First-principles data

r2SCAN+D3(BJ) predicts that a two-dimensional (2D) nanosheet of PbZnSeTe [P3m1] (1 layer) (remark: doubtful) has an ionization potential (IP) of 5.83 eV.
GGA-PBEsol predicts that a (11$\bar{2}$0)-oriented slab of FrZnBi (about 9 Å thick) has an ionization potential (IP) of 3.46 eV.
DFT-LDA predicts that a (110)-oriented slab of MgSbSe$_{2}$Br (about 11 Å thick (on the ordered crystal's own axes), with I for the outermost Br) has an ionization potential (IP) of 5.94 eV.
r²SCAN gives the (11-20) surface of Cd4ZnSe2Te3 [R3m] (6.6 Å film) an ionization potential (IP) of 5.66 eV.
GGA-PBEsol predicts that the (100) face of Ba$_{4}$SbTe$_{2}$Br [I4/mmm] (13.8 Å film) has an ionization potential (IP) of 3.33 eV.
r2SCAN-L gives a neutral S antisite on the W site (6-fold site) in a sheet of WSTe (36-atom cell) an ionization potential (IP) of 4.80 eV.
BEEF-vdW gives the (001) face of Li$_{3}$Ba$_{2}$TaN$_{4}$ [C2/c] (9.6 Å film) an ionization potential (IP) of 2.66 eV.
GGA-PBEsol gives the (100) face of Mg$_{4}$MnSTe$_{4}$ [I$\bar{4}$] (19.7 Å film) an ionization potential (IP) of 5.05 eV.
HISS gives the (100) face of Rb$_{2}$PdH$_{4}$ [P4$_{2}$/mnm] (11.6 Å film) an ionization potential (IP) of 5.61 eV.
r²SCAN predicts that substitutional Hg on the Au site in a sheet of SnAu$_{2}$F$_{8}$ (1 in 6) has an ionization potential (IP) of 8.65 eV.
r²SCAN gives the (100) face of DyAgTe$_{2}$ [P$\bar{4}$2$_{1}$m] (3.5 Å film) an ionization potential (IP) of 5.27 eV.
DFT-LDA predicts that a two-dimensional (2D) nanosheet of ordered Sn$_{0.625}$Ge$_{0.375}$O [Pmm2] (1 layer) has an ionization potential (IP) of 4.81 eV.
HSE gives a (110)-oriented slab of CdSiSb$_{2}$ (about 9 Å thick (on the ordered crystal's own axes), with P for the outermost Sb) an ionization potential (IP) of 5.25 eV.
DFT-LDA predicts that the (10$\bar{1}$0) face of ordered MgSe$_{0.5}$Te$_{0.5}$ [R$\bar{3}$m] (10.4 Å film) has an ionization potential (IP) of 4.32 eV.
HISS predicts that the (110) face of magnesium pyrovanadate (Mg$_{2}$V$_{2}$O$_{7}$) [C2/m] (5.0 Å film) has an ionization potential (IP) of 9.32 eV.
r²SCAN gives the (11$\bar{2}$0) face of ordered In$_{0.5}$Al$_{0.5}$Te [R3m] (6.1 Å film) an ionization potential (IP) of 4.78 eV.